DFT results

Crystal & Space group & Theory & Theoretical excess of the least direct gap over the band gap by G0W0, before the exciton [eV] \\
\hline
double perovskite Ba$_2$CaTeO$_6$ & - & G0W0@r²SCAN & 0.00 \\
CsScMo2O8 & P-3m1 & G0W0@r²SCAN & 0.00 \\
H2SiO2 & P41212 & G0W0@r²SCAN & 0.00 \\
CsBrCl2 & Pnma & G0W0@r²SCAN & 0.05 \\
orthorhombic KSnCl$_3$ & Pnma & G0W0@r²SCAN & 0.18 \\
orthorhombic Cs$_3$LiCl$_4$ & Amm2 & G0W0@r²SCAN & 0.00 \\
rhombohedral K$_2$LiAlF$_6$ & R$\bar{3}$m & G0W0@r²SCAN & 0.00 \\
tetragonal KAlF$_4$ & P4/mbm & G0W0@r²SCAN & 0.03 \\
K3TaS4 & I-43m & G0W0@r²SCAN & 0.00 \\
SiHCl3 & P63 & G0W0@r²SCAN & 0.08 \\
monoclinic Lu(OH)$_2$Cl & P2$_1$/m & G0W0@r²SCAN & 0.00 \\
α-GaPO$_4$ & - & G0W0@r²SCAN & 0.14 \\